Calculated properties

We ran PBE on tetragonal Fe2 Ni9 Pt1 [P4/mmm] and found that its formation energy is -0.08 eV/atom.
When orthorhombic Cd1 Hg1 S1 Te1 [Pmm2] is calculated with MACE-MPA-0 (machine-learned potential), the formation energy is -0.33 eV/atom.
We ran LDA on monoclinic ordered PdGe<sub>0.25</sub>Si<sub>0.75</sub> [Pm] (remark: doubtful: it includes the strain energy of another functional's geometry) and found that its formation energy is -0.59 eV/atom.
When wurtzite ZnSe [P63mc] is calculated with PBEsol, the formation energy is -0.66 eV/atom. Experiment gives ZnSe (F-43m) a formation enthalpy of -164.54 kJ/mol (298 K).
We ran r2SCAN on orthorhombic ordered TlSe<sub>0.5</sub>S<sub>0.5</sub> [Ima2] and found that its formation energy is -0.36 eV/atom.
We ran PBE on hexagonal B1 C1 V1 [P-6m2] (remark: doubtful: it includes the strain energy of another functional's geometry) and found that its formation energy is -0.15 eV/atom.
We ran LDA on CdZn2O3 [R3] (remark: doubtful: it includes the strain energy of another functional's geometry) and found that its formation energy is -1.48 eV/atom.
When Pb4SiGe7 [P3m1] is calculated with PBEsol (remark: doubtful: it includes the strain energy of another functional's geometry), the formation energy is 0.27 eV/atom.
We ran PBEsol on trigonal C1 Ge7 [P-3m1] and found that its formation energy is 0.35 eV/atom.
We ran MACE-MPA-0 (machine-learned potential) on Mg7ZnS8 [P3m1] and found that its formation energy is -1.35 eV/atom.
When monoclinic C1 Hf3 N2 [P2/m] is calculated with LAK (remark: doubtful: it includes the strain energy of another functional's geometry), the formation energy is -1.63 eV/atom.
We ran SevenNet-l3i5 (machine-learned potential) on trigonal ordered AlAs<sub>0.875</sub>P<sub>0.125</sub> [P3m1] and found that its formation energy is -0.51 eV/atom.
When tetragonal Co1 Fe1 Ni2 [P4/mmm] is calculated with PBEsol, the formation energy is -0.06 eV/atom.
We ran PBE on β-Y2Si2O7 [C2/m] and found that its formation energy is -3.26 eV/atom.
When Zr2TaC3 [I4/mmm] is calculated with PET-OMat-S (machine-learned potential), the formation energy is -0.84 eV/atom.
When rhombohedral S2 Sb2 Sn1 Te2 [R3m] is calculated with rev-vdW-DF2, the formation energy is -0.28 eV/atom.
When a nanosheet of rhombohedral Hg2 I1 P1 [R3m] (1-layer) is calculated with PBE+D3(BJ), the formation energy is -0.05 eV/atom.
When IrNiGeSi [Pmn21] is calculated with PET-OMat-S (machine-learned potential), the formation energy is -0.47 eV/atom.
We ran PET-OMat-S (machine-learned potential) on hexagonal Mo3 N4 Ta1 [P-6m2] and found that its formation energy is -0.66 eV/atom.
We ran PET-OMAD-S (machine-learned potential) on triclinic Al4 Mg1 [P-1] (remark: doubtful) and found that its formation energy is 0.02 eV/atom.
We ran PBE on monoclinic Al2 Ge1 O7 Si1 [Cm] (remark: doubtful: it includes the strain energy of another functional's geometry) and found that its formation energy is -2.40 eV/atom.
We ran LDA on monoclinic As1 B2 Ga1 N2 [Cm] and found that its formation energy is -0.39 eV/atom.
We ran r2SCAN+rVV10 on C49 TiSi2 [Cmcm] (remark: doubtful: it includes the strain energy of another functional's geometry) and found that its formation energy is -0.57 eV/atom. As measured, TiSi2 (orthorhombic, Fddd) has a formation enthalpy of -42.9 kcal/mol, or -0.62 eV/atom.
When Al4SbPAs2 [Pm] is calculated with PET-OMat-S (machine-learned potential), the formation energy is -0.40 eV/atom.
When a nanosheet of 3R-MoTe<sub>2</sub> (1-layer) is calculated with rVV10, the formation energy is -0.06 eV/atom.
When tetragonal Ge1 N4 Si2 [I-42d] is calculated with PET-MAD-S 1.6 (machine-learned potential), the formation energy is -0.86 eV/atom.
When 4H-SiC is calculated with PET-OMAD-S (machine-learned potential), the formation energy is -0.27 eV/atom. As measured, it has a formation enthalpy of -66.6 kJ/mol (4H).
We ran PBE+D3(BJ) on TaWTe4 [Cm] and found that its formation energy is -0.20 eV/atom.
When orthorhombic Co2 Mo1 Si3 Ti2 [Cmcm] is calculated with PBE, the formation energy is -0.70 eV/atom.
We ran SevenNet-l3i5 (machine-learned potential) on trigonal Ga2 In1 O6 Sc1 [P-3m1] and found that its formation energy is -2.20 eV/atom.
We ran WC on Pb2MoWO8 [I-4] (remark: doubtful: it includes the strain energy of another functional's geometry) and found that its formation energy is -1.89 eV/atom.
We ran PBE+D3(BJ) on monoclinic Ga1 In1 Sb2 Se4 Te2 [Cm] and found that its formation energy is -0.29 eV/atom.